crystal  space group  theory  result
tetragonal KBa2BiO  P4/mmm, no. 123  GGA-PBEsol  G_VRH 26.38 GPa; VRH Young's modulus 64.42 GPa; elastic stiffness constant C11 73.83 GPa; elastic stiffness constant C12 28.76 GPa; elastic stiffness constant C13 17.12 GPa; elastic stiffness constant C33 73.28 GPa
monoclinic SnZrSi2O7  C2, no. 5  MACE-MPA-0 (machine-learned potential)  G_VRH 56.08 GPa; VRH Young's modulus 144.9 GPa; ν_H 0.292; longitudinal wave velocity of the polycrystalline aggregate 6.671 km/s; aggregate shear-wave velocity V_S 3.614 km/s; elastic-constant Debye temperature T_D 506.8 K
monoclinic Ba2SrPbTe3S  Pm, no. 6  PET-MAD-S 1.6 (machine-learned potential)  G_VRH 19.21 GPa; VRH Young's modulus 48.36 GPa; highest Γ-point phonon frequency of the simulation cell 173.6 cm⁻¹; energy of mixing ΔE_mix (reference states: Ba2SrPbTe4 and Ba2SrPbS4, both in space group P2/m) 26.66 meV per atom; ν_H 0.258; longitudinal wave velocity of the polycrystalline aggregate 3.287 km/s
tetragonal ordered CuIn0.5Ga0.5Se2  I-4, no. 82  PET-OMAD-S (machine-learned potential)  G_VRH 23.03 GPa; VRH Young's modulus 61.59 GPa; elastic stiffness constant C11 80.59 GPa; elastic stiffness constant C12 53.46 GPa; elastic stiffness constant C13 54.46 GPa; elastic stiffness constant C33 81.52 GPa
Ti2Au3  P4/nmm  MACE-MPA-0 (machine-learned potential)  G_VRH 58.10 GPa; VRH Young's modulus 155.5 GPa; elastic stiffness constant C11 192.6 GPa; elastic stiffness constant C12 152.8 GPa; elastic stiffness constant C13 128.0 GPa; elastic stiffness constant C33 242.0 GPa
monoclinic Na2SnZrSe2S2  P2/m, no. 10  GGA-PBEsol  G_VRH 27.20 GPa; VRH Young's modulus 66.92 GPa; highest Γ-point phonon frequency of the simulation cell 266.3 cm⁻¹; energy of mixing ΔE_mix (reference states: Na2SnZrSe4 and Na2SnZrS4, both in space group P2/m) 13.27 meV per atom; ν_H 0.230; longitudinal wave velocity of the polycrystalline aggregate 4.231 km/s
tetragonal ordered Cs0.5Rb0.5HCl2  I422, no. 97  WC  G_VRH 5.84 GPa; VRH Young's modulus 15.11 GPa; elastic stiffness constant C11 19.54 GPa; elastic stiffness constant C12 11.79 GPa; elastic stiffness constant C13 7.28 GPa
cubic LaYAgZn  F-43m, no. 216  PET-OMat-S (machine-learned potential)  G_VRH 21.31 GPa; VRH Young's modulus 56.58 GPa; elastic stiffness constant C11 75.66 GPa; elastic stiffness constant C12 44.23 GPa; elastic stiffness constant C44 26.13 GPa; ν_H 0.328